| Crystal | Symmetry | Case | Functional | Remark | Density of states within about 0.4 eV of the Fermi level [states/eV per atom] |
|---|---|---|---|---|---|
| Zr$_5$Pb$_3$O | No. 193 | neutral point defect V$_{\mathrm{Pb}}$, 36-atom cell | LDA | - | 0.647 |
| HfPt4Se10 | P-3m1 | neutral Se vacancy (site 1 of 5), 45-atom cell | r2SCAN+D3(BJ) | - | 0.197 |
| ZrPt$_5$Sb | No. 123 | - | GGA-PBEsol | - | 0.445 |
| Nb$_4$Co$_3$ | No. 191 | - | HISS | - | 0.554 |
| Mg$_4$Au$_3$Ga | No. 123 | - | r²SCAN | - | 0.260 |
| LaZnHfAs$_3$ | No. 11 | neutral point defect As$_{\mathrm{Zn}}$, 24-atom cell | optB88-vdW | - | 0.231 |
| V$_3$W$_2$Al | No. 123 | point defect Ge$_{\mathrm{Al}}$, 1 in 4 | r²SCAN | doubtful: the average over energy may be far from the value at the Fermi level itself, and can even change the other way | 0.750 |
| WPt$_9$In$_2$ | No. 123 | - | r2SCAN+SOC | - | 0.482 |
| Zr2VAl3 | R-3m | Zn substituting for Al, 1 in 12 | GGA-PBEsol | - | 0.888 |
| Mg$_2$Rh$_9$Zn | No. 123 | point defect Ru$_{\mathrm{Rh}}$ (site 1 of 4), 1 in 36 | r2SCAN+D3(BJ) | - | 1.040 |
| MgTiCu$_4$ | No. 216 | neutral point defect V$_{\mathrm{Cu}}$, 24-atom cell | HISS | - | 0.450 |
| Co$_2$NiCuAl$_4$ | No. 99 | point defect Mn$_{\mathrm{Co}}$ (site 2 of 2), 1 in 8 | GGA-PBEsol | - | 0.452 |